Computed values

Crystal & System & Theory & Remark & Result \\
\hline
bilayer of α-In2Se3 (fourfold side down) sliding from AbBcA BaAcB to AbBcA CbBaC stacking & sites lettered from the bottom, anions in capitals & LDA & not checked against measurements; a layer's own planes slip at some shifts, so it may keep its form only by symmetry & lattice constant (fixed at the lone layer's) 3.982 Å \\
stack of 7 MoSe$_2$ monolayers arranged as AbA BcB CaC AbA BcB CaC AbA & sites lettered from the bottom, anions in capitals & r2SCAN+rVV10 & - & lattice constant (fixed at the lone layer's) 3.302 Å; electrostatic potential step (vacuum above minus below) -298.7 mV; out-of-plane 2D polarization (positive upward) -2.645 pC/m \\
3-layer GaSe with AbbA BccB CaaC stacking & sites lettered from the bottom, anions in capitals & r2SCAN+rVV10 & - & lattice constant (fixed at the lone layer's) 3.751 Å \\
5-layer stack of MoS2 in AbA BcB AbA BcB CaC stacking & sites lettered from the bottom, anions in capitals & rev-vdW-DF2 & not checked against measurements & lattice constant (fixed at the lone layer's) 3.163 Å; interlayer binding energy (per interface) 22.66 meV/Å²; electrostatic potential step (vacuum above minus below) -126.0 mV; out-of-plane 2D polarization (positive upward) -1.116 pC/m \\
5-layer stack of WS2 in AbA CaC BcB CaC AbA stacking & sites lettered from the bottom, anions in capitals & r2SCAN+rVV10 & - & lattice constant (fixed at the lone layer's) 3.173 Å; electrostatic potential step (vacuum above minus below) 0.0 mV; out-of-plane 2D polarization (positive upward) 0.000 pC/m \\
SnS$_2$ bilayer with antiparallel layers shifting laterally from AbC AcB to AbC BaC stacking order & under a vertical pressure of 4 GPa, sites lettered from the bottom, anions in capitals & r2SCAN+rVV10 & not checked against measurements & lattice constant (fixed at the lone layer's) 3.655 Å; change in the electrostatic potential step (vacuum above minus below) -82.8 mV; switchable 2D polarization (half the magnitude of the change in the vertical dipole per area) 0.367 pC/m; sliding barrier 51.47 meV per unit cell; sliding barrier per area 4.448 meV/Å²; peak interlayer shear stress 1054 MPa \\
AbA BcB CbC BaB polytype of 4-layer WSe$_2$ & sites lettered from the bottom, anions in capitals & rev-vdW-DF2 & not checked against measurements & lattice constant (fixed at the lone layer's) 3.299 Å; interlayer binding energy (per interface) 22.65 meV/Å²; electrostatic potential step (vacuum above minus below) -106.7 mV; out-of-plane 2D polarization (positive upward) -0.945 pC/m \\
monolayer PtSe$_2$ sliding on monolayer SnS$_2$ from the antiparallel AbC AcB to the antiparallel AbC BaC configuration & sites lettered from the bottom, anions in capitals, strained to a common lattice & LDA & not checked against measurements & lattice constant 3.649 Å \\
3-layer stack of WSi2N4 in AbBcBbA BcCaCcB CaAbAaC stacking & sites lettered from the bottom, anions in capitals & optB86b-vdW & not checked against measurements & lattice constant (fixed at the lone layer's) 2.908 Å; interlayer binding energy (per interface) 27.48 meV/Å²; electrostatic potential step (vacuum above minus below) 282.7 mV; out-of-plane 2D polarization (positive upward) 2.503 pC/m \\
5-layer stack of BN in Ab Bc Ca Ab Ca stacking & sites lettered from the bottom, anions in capitals & rev-vdW-DF2 & not checked against measurements & lattice constant (fixed at the lone layer's) 2.509 Å; interlayer binding energy (per interface) 21.30 meV/Å²; electrostatic potential step (vacuum above minus below) 282.9 mV; out-of-plane 2D polarization (positive upward) 2.505 pC/m \\
bilayer of H-WSTe (S-W-Te from the bottom) on WSe2 sliding from AbA BcB to AbA CaC stacking & sites lettered from the bottom, anions in capitals, strained to a common lattice & LDA & not checked against measurements & lattice constant 3.276 Å; change in the electrostatic potential step (vacuum above minus below) 186.2 mV; switchable 2D polarization (half the magnitude of the change in the vertical dipole per area) 0.824 pC/m; sliding barrier (out of AbA BcB stacking) 25.85 meV per unit cell; sliding barrier per area (out of AbA BcB stacking) 2.782 meV/Å²; sliding barrier (out of AbA CaC stacking) 15.11 meV per unit cell \\
MoSe$_2$ bilayer capped with a WSe$_2$ monolayer and stacked AbA BaB AcA from bottom to top & sites lettered from the bottom, anions in capitals, strained to a common lattice & LDA & not checked against measurements & lattice constant 3.247 Å; electrostatic potential step (vacuum above minus below) -21.8 mV; out-of-plane 2D polarization (positive upward) -0.193 pC/m \\
HfS$_2$ bilayer with antiparallel layers shifting laterally from AbC AcB to AbC BaC stacking order & under a vertical pressure of 4 GPa, sites lettered from the bottom, anions in capitals & LDA & not checked against measurements & lattice constant (fixed at the lone layer's) 3.564 Å; change in the electrostatic potential step (vacuum above minus below) -124.9 mV; switchable 2D polarization (half the magnitude of the change in the vertical dipole per area) 0.553 pC/m; sliding barrier 31.29 meV per unit cell; sliding barrier per area 2.844 meV/Å²; peak interlayer shear stress 694 MPa \\
parallel bilayer of SnSe2 sliding from AbC AbC to AbC BcA stacking & sites lettered from the bottom, anions in capitals & optB86b-vdW & not checked against measurements & lattice constant (fixed at the lone layer's) 3.831 Å \\
MoS$_2$/WS$_2$/WS$_2$ trilayer with AbA CaC AcA stacking (bottom to top) & sites lettered from the bottom, anions in capitals, strained to a common lattice & LDA & not checked against measurements & lattice constant 3.127 Å; electrostatic potential step (vacuum above minus below) 123.9 mV; out-of-plane 2D polarization (positive upward) 1.097 pC/m \\
antiparallel bilayer of HfSe2 on GaSe sliding from AbbA BaC to AbbA CbA stacking & sites lettered from the bottom, anions in capitals, strained to a common lattice & optB86b-vdW & not checked against measurements & lattice constant 3.751 Å; change in the electrostatic potential step (vacuum above minus below) -39.0 mV; switchable 2D polarization (half the magnitude of the change in the vertical dipole per area) 0.173 pC/m \\
4-layer stack of InSe in AbbA CaaC AccA CaaC stacking & sites lettered from the bottom, anions in capitals & LDA & not checked against measurements & lattice constant (fixed at the lone layer's) 3.951 Å; electrostatic potential step (vacuum above minus below) 9.9 mV; out-of-plane 2D polarization (positive upward) 0.088 pC/m \\
monolayer SnSe$_2$ sliding on monolayer ZrSe$_2$ from the antiparallel AbC AcB to the antiparallel AbC BaC configuration & sites lettered from the bottom, anions in capitals, strained to a common lattice & optB86b-vdW & not checked against measurements & lattice constant 3.796 Å; change in the electrostatic potential step (vacuum above minus below) -133.8 mV; switchable 2D polarization (half the magnitude of the change in the vertical dipole per area) 0.592 pC/m \\
a parallel bilayer of PtS2 on HfS2 sliding from AbC AbC to AbC BcA stacking & sites lettered from the bottom, anions in capitals, strained to a common lattice & optB86b-vdW & not checked against measurements & lattice constant 3.576 Å; change in the electrostatic potential step (vacuum above minus below) 79.6 mV; switchable 2D polarization (half the magnitude of the change in the vertical dipole per area) 0.352 pC/m \\
bilayer of α-In2Se3-type Ga2Se3 (fourfold side down) on α-In2Se3-type Ga2Se3 (fourfold side up) sliding from AcBbA BaAcB to AcBbA CbBaC stacking & sites lettered from the bottom, anions in capitals & rev-vdW-DF2 & not checked against measurements & lattice constant (fixed at the lone layer's) 3.808 Å \\
3-layer GaS with AbbA BccB CaaC stacking & sites lettered from the bottom, anions in capitals & LDA & not checked against measurements & lattice constant (fixed at the lone layer's) 3.532 Å; electrostatic potential step (vacuum above minus below) -46.3 mV; out-of-plane 2D polarization (positive upward) -0.410 pC/m \\
antiparallel bilayer of H-WTe2 on H-MoTe2 sliding from AbA BaB to AbA CbC stacking & sites lettered from the bottom, anions in capitals, strained to a common lattice & LDA & not checked against measurements & lattice constant 3.470 Å; change in the electrostatic potential step (vacuum above minus below) -6.1 mV; switchable 2D polarization (half the magnitude of the change in the vertical dipole per area) 0.027 pC/m; sliding barrier (out of AbA BaB stacking) 65.02 meV per unit cell; sliding barrier per area (out of AbA BaB stacking) 6.237 meV/Å²; sliding barrier (out of AbA CbC stacking) 1.24 meV per unit cell \\
8-layer stack of H-MoTe2 in AbA BcB CaC AbA BcB CaC AbA BcB stacking & sites lettered from the bottom, anions in capitals & r2SCAN+rVV10 & - & lattice constant (fixed at the lone layer's) 3.536 Å \\
bilayer of MoSSe (S-Mo-Se from the bottom) sliding from AbA BaB to AbA CbC stacking & sites lettered from the bottom, anions in capitals & LDA & not checked against measurements & lattice constant (fixed at the lone layer's) 3.182 Å; change in the electrostatic potential step (vacuum above minus below) -22.3 mV; switchable 2D polarization (half the magnitude of the change in the vertical dipole per area) 0.099 pC/m; sliding barrier (out of AbA BaB stacking) 33.67 meV per unit cell; sliding barrier per area (out of AbA BaB stacking) 3.841 meV/Å²; sliding barrier (out of AbA CbC stacking) 3.67 meV per unit cell \\